First-principles data

compound, space group, functional, absorption of a small sphere in water (400 to 700 nm) [μm²/μm³], absorption of a small sphere in water (700 to 1350 nm) [μm²/μm³]
Ta4Nb4W, I4/mmm, r²SCAN, 14, 4.9
Ti2ZnGa3, Cmmm, r²SCAN, 12, 5.6
ordered IrGa0.5Al1.5, Pmc21, r²SCAN, 11, 5.8
La2CuZn4Ge3, P-4m2, r²SCAN, 12, 4.5
Sc3Ir2Sn3, P-62m, r²SCAN, 14, 4.2
WPd4Pt, P2/m, r²SCAN, 10, 2.8
USbTe, P4/nmm, r2SCAN+rVV10, 13, 7.7
Mg4HfPd5, P4/mmm, r²SCAN, 33, 3.9
Ca2Cu4AsP3, P-4m2, r²SCAN, 16, 6.7
Rh6Ir2Pt, C2/m, r²SCAN, 6.6, 1.5
EuZrS3, Pnma, r²SCAN, 3.8, 3.2
Ba2Pt6SiP, R-3m, r²SCAN, 16, 6.8